DFT results

1. Cd2Zn5S7 [R3m], neutral Zn vacancy (site 1 of 5), 42-atom cell, from the pure elements: r2SCAN+D4 (remark: doubtful: it includes the strain energy of another functional's geometry) E_f 4.59 eV
2. ScHfAg4 [P4/mmm, no. 123], neutral silver-on-scandium antisite, 24-atom supercell, elemental reference states: DFT-PBEsol E_f 1.74 eV
3. K3Mn2O8 [R-3m], neutral K vacancy (6-fold site), 26-atom cell, from the pure elements: DFT-PBEsol E_f 3.65 eV
4. CdZn7Se2Te6 [Pmm2, no. 25], neutral tellurium vacancy defect (site 3 of 4), 32-atom supercell, elemental reference states: DFT-PBEsol E_f 2.70 eV